Simulation summary

- Cu₄GeO₄ (space group I4₁/a): r²SCAN+U formation energy -0.92 eV/atom